With PBEsol, we obtain for S substituting for F in RbCl2F in Cm (1 in 9) a lattice constant a of 8.662 Å, a lattice constant b of 4.640 Å, a lattice constant c of 6.706 Å, a mean distance from the doped site to its nearest neighbour of 2.037 Å and a change in volume per atom of 3.467 %.
With r2SCAN+SOC, we obtain for a (10$\bar{1}$0) slab of SrPt$_{2}$Ge in No. 194 (3.8 Å thick film) a theoretical band gap of 0.00 eV.
Calculations on Ga$_{4}$VO$_{8}$ in No. 12 with HSE06 (remark: doubtful) yield a theoretical widest gap near the Fermi level of 3.203 eV.
As measured, bulk InP (zinc-blende, F-43m) has a band gap of 1.29 eV. With PBEsol, we obtain for a (110) slab of zinc-blende indium(III) phosphide (14.5 Å thick film) a theoretical smallest direct gap of 1.001 eV.
Calculations on the (11-20) surface of Rb2NaRhCl6 in P-3m1 (10.4 Å film) with HSEsol (remark: doubtful: it includes the strain energy of another functional's geometry) yield a surface energy of 0.16 J/m2.
With PBEsol, we obtain for a neutral In-on-Al antisite defect in In$_{2}$GaAl$_{3}$As$_{6}$ in No. 157 (supercell of 36 atoms) a theoretical widest gap near the Fermi level of 0.695 eV and a theoretical gap between filled and empty levels of 0.695 eV.
With BEEF-vdW, we obtain for a neutral Mg vacancy in MgPt$_{6}$Bi in No. 123 (32-atom supercell, referenced to the pure elements) (remark: doubtful: it includes the strain energy of another functional's geometry) a defect formation energy of 2.91 eV.
With r2SCAN, we obtain for Pb substituting for Sb in Au2In2SnSb in P-4m2 (1 in 4) a substitution energy of -0.21 eV.